PBEsol gives Li2PdZnO4 (P2/m) (remark: doubtful: the gap is so narrow that the bands may be inverted) an electron effective mass of 1.38 m0.
SevenNet-0 (machine-learned potential) predicts that Gd substituting for Y in Y3Pt2Au3 (P31m) (1 in 9) has a substitution energy of 0.07 eV.
r²SCAN gives Cs2K2OsO4 (C2/m) a lattice parameter a of 9.343 Å, a cell length b of 6.444 Å and a unit-cell parameter c of 6.757 Å.
HISS predicts that TiVO4 (I41md) has a magnetic moment of 0.17 μ_B/atom.
r²SCAN+rVV10 gives a neutral Se vacancy in TlCuSe (P4/nmm) (24-atom cell, from the pure elements) a defect formation energy of 1.97 eV.
r²SCAN gives Ag2Pd3 (Fmmm) a density of states N(E) averaged over approximately EF ± 0.4 eV of 0.824 states/eV per atom.
MS0 predicts that a (010) film of AlCu (about 8 Å thick (on the ordered crystal's own axes), with Sn for the outermost Al) has a density of states N(E) averaged over approximately EF ± 0.2 eV of 0.292 states/eV per atom.
r²SCAN gives Mn replacing Ag (site 2 of 4) in Ag4HgGe2S7 (Cc) (substituted fraction x = 1/8) (remark: doubtful: the moment doesn't fit the electron count, so bands are partly filled on this k-mesh) a total spin moment per cell of 4.111 μ_B and a largest local spin magnetic moment μ_spin of 4.222 μ_B.
rev-vdW-DF2 predicts that Mo3Te2Se4 (Cm) has a harmonic mean of the directional hole effective masses of 1.146 m0.
SCAN+rVV10 gives In replacing Ge in Fe3Sn2Ge (P6/mmm) (substituted fraction x = 1/6) (remark: not the ground state) a density of states N(E) averaged over approximately EF ± 0.4 eV of 0.529 states/eV per atom, a spin polarization near the Fermi level of -10.53 % and a largest local spin magnetic moment μ_spin of 2.541 μ_B.
r²SCAN+D3(BJ) predicts that a sheet of Hf2SSe3 (Pmn21) (1 layer) has an energy of cleavage of 0.31 J/m².
PBEsol gives Sc5CuSe2S6 (R3m) an electron effective mass of 0.83 m0.